Computed values

Calculations on Bi2Ag2Ca in Cmcm with r2SCAN+rVV10 (remark: metallic, and in good metals electrons carry most of the heat) yield a ratio of bulk to shear moduli (K/G) of 2.65, a compressional wave velocity of 2.87 km s⁻¹, a vt of 1.44 km s⁻¹, a Debye sound velocity vD of 1.61 km s⁻¹, a Debye temperature θD of 164 K and a κph,min of 0.37 W/m-K.
Calculations on Ca3Au7Sn2Ge2 in Imm2 with DFT (r2SCAN) (remark: metallic, and in good metals electrons carry most of the heat) yield a ratio of bulk to shear moduli (K/G) of 3.10, a compressional wave velocity of 3.33 km s⁻¹, a vt of 1.58 km s⁻¹, a Debye sound velocity vD of 1.78 km s⁻¹, a Debye temperature θD of 192 K and a κph,min of 0.47 W/m-K.
With DFT (r2SCAN), we obtain for Nd4B4O11F2 in C2/c a ratio of bulk to shear moduli (K/G) of 2.07, a compressional wave velocity of 6.40 km s⁻¹, a vt of 3.47 km s⁻¹, a Debye sound velocity vD of 3.87 km s⁻¹, a Debye temperature θD of 520 K and a κph,min of 1.5 W/m-K.
Calculations on BiRuSb in P2_1/c with DFT (r2SCAN) yield a ratio of bulk to shear moduli (K/G) of 1.52, a compressional wave velocity of 4.50 km s⁻¹, a vt of 2.66 km s⁻¹, a Debye sound velocity vD of 2.95 km s⁻¹, a Debye temperature θD of 310 K and a κph,min of 0.68 W/m-K.
With DFT (r2SCAN), we obtain for LaFeZr2N4 in Cmcm (remark: metallic, and in good metals electrons carry most of the heat) a ratio of bulk to shear moduli (K/G) of 1.84, a compressional wave velocity of 6.99 km s⁻¹, a vt of 3.92 km s⁻¹, a Debye sound velocity vD of 4.37 km s⁻¹, a Debye temperature θD of 554 K and a κph,min of 1.5 W/m-K.
With DFT (r2SCAN), we obtain for CaScIn2 in P4/mmm (remark: metallic, and in good metals electrons carry most of the heat) a ratio of bulk to shear moduli (K/G) of 2.08, a compressional wave velocity of 4.04 km s⁻¹, a vt of 2.19 km s⁻¹, a Debye sound velocity vD of 2.44 km s⁻¹, a Debye temperature θD of 248 K and a κph,min of 0.55 W/m-K.
With DFT (r2SCAN), we obtain for BiSnRh2 in P-6m2 (remark: metallic, and in good metals electrons carry most of the heat) a ratio of bulk to shear moduli (K/G) of 2.64, a compressional wave velocity of 4.33 km s⁻¹, a vt of 2.17 km s⁻¹, a Debye sound velocity vD of 2.44 km s⁻¹, a Debye temperature θD of 267 K and a κph,min of 0.66 W/m-K.
With DFT (r2SCAN), we obtain for Al2Pd4Sr3 in C2/m (remark: metallic, and in good metals electrons carry most of the heat) a ratio of bulk to shear moduli (K/G) of 2.49, a compressional wave velocity of 3.97 km s⁻¹, a vt of 2.03 km s⁻¹, a Debye sound velocity vD of 2.28 km s⁻¹, a Debye temperature θD of 236 K and a κph,min of 0.54 W/m-K.
With DFT (r2SCAN), we obtain for BaZrGe3O9 in P-6c2 a ratio of bulk to shear moduli (K/G) of 2.41, a compressional wave velocity of 5.77 km s⁻¹, a vt of 2.98 km s⁻¹, a Debye sound velocity vD of 3.34 km s⁻¹, a Debye temperature θD of 397 K and a κph,min of 1.0 W/m-K.
With DFT (r2SCAN), we obtain for La2RuPd3Ge4 in P-4m2 (remark: metallic, and in good metals electrons carry most of the heat) a ratio of bulk to shear moduli (K/G) of 2.43, a compressional wave velocity of 4.76 km s⁻¹, a vt of 2.45 km s⁻¹, a Debye sound velocity vD of 2.75 km s⁻¹, a Debye temperature θD of 306 K and a κph,min of 0.75 W/m-K.
With DFT (r2SCAN), we obtain for LiSb3O8 in P2_1/c a ratio of bulk to shear moduli (K/G) of 1.69, a compressional wave velocity of 6.68 km s⁻¹, a vt of 3.84 km s⁻¹, a Debye sound velocity vD of 4.27 km s⁻¹, a Debye temperature θD of 566 K and a κph,min of 1.6 W/m-K.
With DFT (r2SCAN), we obtain for Rh4Pd3LaO12 in Im-3 (remark: metallic, and in good metals electrons carry most of the heat) a ratio of bulk to shear moduli (K/G) of 2.67, a compressional wave velocity of 6.62 km s⁻¹, a vt of 3.31 km s⁻¹, a Debye sound velocity vD of 3.71 km s⁻¹, a Debye temperature θD of 499 K and a κph,min of 1.5 W/m-K.
Calculations on ordered LaSb0.5As0.5 in R-3m with r2SCAN+rVV10 (remark: metallic, and in good metals electrons carry most of the heat) yield a ratio of bulk to shear moduli (K/G) of 1.67, a compressional wave velocity of 4.32 km s⁻¹, a vt of 2.49 km s⁻¹, a Debye sound velocity vD of 2.76 km s⁻¹, a Debye temperature θD of 259 K and a κph,min of 0.51 W/m-K.
Calculations on V2ScAgO7 in C2 with DFT (r2SCAN) yield a ratio of bulk to shear moduli (K/G) of 2.73, a compressional wave velocity of 5.92 km s⁻¹, a vt of 2.94 km s⁻¹, a Debye sound velocity vD of 3.30 km s⁻¹, a Debye temperature θD of 410 K and a κph,min of 1.1 W/m-K.
With r2SCAN+rVV10, we obtain for Ag2CdSiSe4 in I-42m a ratio of bulk to shear moduli (K/G) of 4.52, a compressional wave velocity of 3.67 km s⁻¹, a vt of 1.52 km s⁻¹, a Debye sound velocity vD of 1.72 km s⁻¹, a Debye temperature θD of 174 K and a κph,min of 0.43 W/m-K.
Calculations on Ba4P in Fdd2 with r2SCAN+rVV10 (remark: metallic, and in good metals electrons carry most of the heat) yield a ratio of bulk to shear moduli (K/G) of 1.93, a compressional wave velocity of 2.48 km s⁻¹, a vt of 1.37 km s⁻¹, a Debye sound velocity vD of 1.53 km s⁻¹, a Debye temperature θD of 121 K and a κph,min of 0.20 W/m-K.
Calculations on Ni2MgBiO6 in R3 with r2SCAN+U (remark: metallic, and in good metals electrons carry most of the heat) yield a ratio of bulk to shear moduli (K/G) of 2.54, a compressional wave velocity of 5.99 km s⁻¹, a vt of 3.04 km s⁻¹, a Debye sound velocity vD of 3.41 km s⁻¹, a Debye temperature θD of 460 K and a κph,min of 1.4 W/m-K.
Calculations on VHgO3 in P-1 with r2SCAN+rVV10 yield a ratio of bulk to shear moduli (K/G) of 2.34, a compressional wave velocity of 3.41 km s⁻¹, a vt of 1.78 km s⁻¹, a Debye sound velocity vD of 1.99 km s⁻¹, a Debye temperature θD of 245 K and a κph,min of 0.67 W/m-K.
With DFT (r2SCAN), we obtain for Nb2TaSc3C6 in C2/m (remark: metallic, and in good metals electrons carry most of the heat) a ratio of bulk to shear moduli (K/G) of 1.32, a compressional wave velocity of 8.40 km s⁻¹, a vt of 5.15 km s⁻¹, a Debye sound velocity vD of 5.69 km s⁻¹, a Debye temperature θD of 745 K and a κph,min of 2.0 W/m-K.
With DFT (r2SCAN), we obtain for Sc4ZrCu5 in P4/mmm (remark: metallic, and in good metals electrons carry most of the heat) a ratio of bulk to shear moduli (K/G) of 2.37, a compressional wave velocity of 5.24 km s⁻¹, a vt of 2.72 km s⁻¹, a Debye sound velocity vD of 3.05 km s⁻¹, a Debye temperature θD of 353 K and a κph,min of 0.90 W/m-K.
Calculations on Sc6SeS5 in C2/m with DFT (r2SCAN) (remark: metallic, and in good metals electrons carry most of the heat) yield a ratio of bulk to shear moduli (K/G) of 1.82, a compressional wave velocity of 6.73 km s⁻¹, a vt of 3.79 km s⁻¹, a Debye sound velocity vD of 4.22 km s⁻¹, a Debye temperature θD of 478 K and a κph,min of 1.2 W/m-K.
With DFT (r2SCAN), we obtain for ScTiSb in I4/mmm (remark: metallic, and in good metals electrons carry most of the heat) a ratio of bulk to shear moduli (K/G) of 1.72, a compressional wave velocity of 5.21 km s⁻¹, a vt of 2.98 km s⁻¹, a Debye sound velocity vD of 3.31 km s⁻¹, a Debye temperature θD of 356 K and a κph,min of 0.81 W/m-K.
Calculations on In2Pd6Ca3 in Im-3m with DFT (r2SCAN) (remark: metallic, and in good metals electrons carry most of the heat) yield a ratio of bulk to shear moduli (K/G) of 2.44, a compressional wave velocity of 4.00 km s⁻¹, a vt of 2.06 km s⁻¹, a Debye sound velocity vD of 2.31 km s⁻¹, a Debye temperature θD of 249 K and a κph,min of 0.59 W/m-K.
With r2SCAN+rVV10, we obtain for ordered CdTe0.5S0.5 in P-4m2 a ratio of bulk to shear moduli (K/G) of 3.62, a compressional wave velocity of 3.60 km s⁻¹, a vt of 1.62 km s⁻¹, a Debye sound velocity vD of 1.82 km s⁻¹, a Debye temperature θD of 176 K and a κph,min of 0.40 W/m-K.
Calculations on InNi8 in I4/mmm with DFT (r2SCAN) (remark: metallic, and in good metals electrons carry most of the heat) yield a ratio of bulk to shear moduli (K/G) of 2.28, a compressional wave velocity of 5.69 km s⁻¹, a vt of 3.00 km s⁻¹, a Debye sound velocity vD of 3.35 km s⁻¹, a Debye temperature θD of 442 K and a κph,min of 1.3 W/m-K.
With r2SCAN+U, we obtain for Ca2Mn2O5 in Pbam a ratio of bulk to shear moduli (K/G) of 1.68, a compressional wave velocity of 7.10 km s⁻¹, a vt of 4.09 km s⁻¹, a Debye sound velocity vD of 4.54 km s⁻¹, a Debye temperature θD of 600 K and a κph,min of 1.7 W/m-K.
With r2SCAN+U, we obtain for FeTe2O5 in Pna21 a ratio of bulk to shear moduli (K/G) of 2.15, a compressional wave velocity of 4.38 km s⁻¹, a vt of 2.35 km s⁻¹, a Debye sound velocity vD of 2.62 km s⁻¹, a Debye temperature θD of 316 K and a κph,min of 0.83 W/m-K.
With DFT (r2SCAN), we obtain for Ga3FeTa2 in P6_3/mmc (remark: metallic, and in good metals electrons carry most of the heat) a ratio of bulk to shear moduli (K/G) of 1.70, a compressional wave velocity of 5.20 km s⁻¹, a vt of 2.98 km s⁻¹, a Debye sound velocity vD of 3.32 km s⁻¹, a Debye temperature θD of 404 K and a κph,min of 1.0 W/m-K.
Calculations on RhNiMg4La2 in Amm2 with DFT (r2SCAN) (remark: metallic, and in good metals electrons carry most of the heat) yield a ratio of bulk to shear moduli (K/G) of 2.87, a compressional wave velocity of 4.04 km s⁻¹, a vt of 1.97 km s⁻¹, a Debye sound velocity vD of 2.21 km s⁻¹, a Debye temperature θD of 233 K and a κph,min of 0.55 W/m-K.
Calculations on Ti5N2 in C2/c with DFT (r2SCAN) (remark: metallic, and in good metals electrons carry most of the heat) yield a ratio of bulk to shear moduli (K/G) of 1.90, a compressional wave velocity of 8.04 km s⁻¹, a vt of 4.47 km s⁻¹, a Debye sound velocity vD of 4.98 km s⁻¹, a Debye temperature θD of 629 K and a κph,min of 1.7 W/m-K.
With DFT (r2SCAN), we obtain for AlGa6La2 in P-3m1 (remark: metallic, and in good metals electrons carry most of the heat) a ratio of bulk to shear moduli (K/G) of 1.56, a compressional wave velocity of 4.58 km s⁻¹, a vt of 2.69 km s⁻¹, a Debye sound velocity vD of 2.99 km s⁻¹, a Debye temperature θD of 325 K and a κph,min of 0.74 W/m-K.
Calculations on Ni8MgY3 in R3m with DFT (r2SCAN) (remark: metallic, and in good metals electrons carry most of the heat) yield a ratio of bulk to shear moduli (K/G) of 2.48, a compressional wave velocity of 5.25 km s⁻¹, a vt of 2.69 km s⁻¹, a Debye sound velocity vD of 3.01 km s⁻¹, a Debye temperature θD of 368 K and a κph,min of 0.99 W/m-K.